With PBEsol at r²SCAN's lattice, we obtain for sulfur at the nitrogen position adjacent to beryllium at the gallium position in α-gallium nitride (charge 0, Cs symmetry, local vibrational mode: the 2nd highest of 5, in a phonon gap) (remark: its lab check passed, but had no case like this) a harmonic wavenumber of 445 cm-1.
With DD-PBE0 on HSE06 geometries, we obtain for phosphorus at the silicon position adjacent to hafnium at the silicon position in quartz (silica) in P3_221 (charge 0, spin 1/2, about C1 symmetry, nucleus: O with 1 P at 1.58 Å and 1 Hf at 1.98 Å, 1.58 Å from the atom with the most spin) (remark: this charge is never the stable one) an isotropic ¹⁷O hyperfine coupling a of -10.2 MHz, an axial ¹⁷O hyperfine coupling b (A∥ = a + 2b) of -3.19 MHz, a quadrupole coupling eQVzz/h of ¹⁷O of -5.71 MHz and a net spin on the atom (in its Voronoi cell) of 0.017 electrons.
With DFT-r2SCAN, we obtain for Co at the coincidence interface of Ir(111) with β-Si3N4(0001) (one solute atom per 1.60 nm², matched at 25:3 surface cells, rotated by 30°, Si3N4 strained by 3.2% and 3.2%) (remark: this method missed its lab check; an idealized interface, with no sites tried inside the Si3N4; the fracture surfaces are metastable) a Rice-Wang change in the work of separation per solute atom (negative if embrittling) (solute on the Ir fracture surface) of 0.12 eV and a change in the work of separation per area (solute on the Ir fracture surface) of 0.01 J/m².
With RPBE, we obtain for diffusion of the interstitial N along the coincidence interface of Al-terminated θ-CuAl2(001) with Ta-terminated WC-type TaN(0001) (matched at 3:15 surface cells, rotated by 15°, TaN strained by 0.1% and -3.7%) (remark: the same calculation in r2SCAN missed its lab check; an idealized interface; some host atoms leave their sites in the lowest form) a migration barrier (along [010]) of 1.71 eV, a migration barrier (along [-100]) of 1.71 eV, a migration barrier in the easiest direction minus the bulk's of 0.21 eV and a migration barrier in the easiest direction minus the bulk's, plus the segregation energy of -0.26 eV.
With HSE06 on r²SCAN geometries, we obtain for a Zn atom (bonded to 3 O and 1 H; to 4 O without the defect; 1.72 Å from the defect) at an O vacancy holding one H (charge +1; as H on metal; the missing O was bonded to 1 In and 3 Zn; nearest metals Zn at 1.9 Å, Zn at 1.9 Å, In at 2.4 Å, Zn at 2.8 Å and In at 3.0 Å) in a-In-Zn-O (cation ratio In:Zn = 1:2) (remark: such values missed their lab check; a learned potential made the glass; includes a lasting rearrangement of the glass) a quadrupole coupling C_Q of ⁶⁷Zn of 17.5 MHz.
With ωB97M-V/SMD//B3LYP-D4, we obtain for the aqueous oxidation of the Si-H bond of Si(SiH3)3-H (a cluster model of silicon) by H2O2 (4 further explicit waters, etchant at 1 mol/L, multistep oxidation) (remark: this method missed its lab check) a gas-phase electronic part of the Gibbs energy barrier at 25 °C of 101.9 kJ/mol, a continuum solvation part of the Gibbs energy barrier at 25 °C of -2.7 kJ/mol, a zero-point part of the Gibbs energy barrier at 25 °C of -4.3 kJ/mol, a thermal enthalpy part of the Gibbs energy barrier at 25 °C of 1.1 kJ/mol and an entropic (-TΔS) part of the Gibbs energy barrier at 25 °C of 49.8 kJ/mol.
Calculations on an ordered monolayer of the carboxylic acid C7H5F9O2 (R-COOH → RCOO* + H*, R = 1H,1H,2H,2H-perfluorohexyl, H* on a surface anion) on TiO2(101) (anatase, clean surface) (Γ = 3.45 molecules nm⁻², 2/cell) with rev-vdW-DF2 yield a number of gauche bonds in the tails of 0 per cell, a mean number of bonds to the surface of 1.5 per molecule and a mean bond length from the molecule's O to the surface's Ti of 2.04 Å.
With DFT-r2SCAN, we obtain for a Ga atom (with a share of the trapped electrons; neighbours O at 1.84, 1.89 and 1.94 Å; nearest metal In at 2.55 Å; 1.39 Å from the defect) at an O vacancy (charge 0; the missing O was bonded to 2 In and 1 Ga; nearest metals Ga at 1.4 Å, In at 2.1 Å, In at 2.5 Å, Ga at 2.9 Å and Ga at 3.3 Å) in a-In-Ga-O (cation ratio In:Ga = 1:2) (remark: not checked against measurements; a learned potential made the glass; with the core hole its sign may differ) an initial-state Ga 1s binding-energy shift (relative to its element's mean in the defect-free film) of -0.06 eV and an initial-state Ga 1s binding-energy shift (relative to the same atom without the defect) of 0.21 eV.
Calculations on interstitial hydrogen adjacent to tungsten at the hafnium position in ordered Hf0.5Zr0.5O2 in Pc (C1-symmetric defect in the -2 charge state, polar orthorhombic host with alternating hafnium and zirconium (001) planes) with RPBE at r²SCAN's lattice yield a bond length H-W (at the defect) of 1.714 Å.
With r²SCAN on HSE06 geometries, we obtain for substitutional lithium in diamond (carbon) (charge -1, spin 1, about Cs symmetry, nucleus: C with 3 C at 1.49 Å and 1 Li at 1.81 Å, with the most spin, mean of 2 alike) a net spin on the atom (in its Voronoi cell) of 0.448 electrons.
Calculations on an O atom (bonded to H and C, and to Zn of the surface; donating an H bond to O) of intact adsorbed HCOOH on hydroxylated wurtzite ZnO(0001), with 5.6 bridging OH per nm² (coverage 0.92 per nm²) with r²SCAN ΔSCF on r²SCAN+rVV10 geometries (remark: not checked against measurements; the slab has an unscreened polarization field; at best metastable, as a reacted form is lower; a bond of the surface opens) yield a core-level O 1s binding-energy shift (relative to O bonded to H and C in gaseous HCOOH) of -4.94 eV, an initial-state part of the O 1s shift (relative to O bonded to H and C in gaseous HCOOH) of -2.53 eV and a final-state (screening) part of the O 1s shift (relative to O bonded to H and C in gaseous HCOOH) of -2.41 eV.
With DFT-PBEsol, we obtain for one hydrogen atom adsorbed on a 1T-phase PtSe2 monolayer (remark: the same calculation in r2SCAN+rVV10 missed its lab check on barriers) a hopping diffusion barrier in the easiest direction of 0.589 eV.